{"compound": "4H-tin disulfide", "system": "Hf-on-Sn substitution, on 1 of 8 sublattice sites", "method": "r2SCAN+rVV10", "a [Å]": 3.661, "lattice constant c [Å]": 11.95, "average distance from the dopant site to its 6 nearest neighbors [Å]": 2.565, "atomic volume change ΔΩ/Ω0 [%]": 0.040}
{"compound": "Ba3HfTi2O9", "space_group": "P-3m1, No. 164", "method": "DFT-PBEsol", "a [Å]": 5.698, "lattice constant c [Å]": 6.986}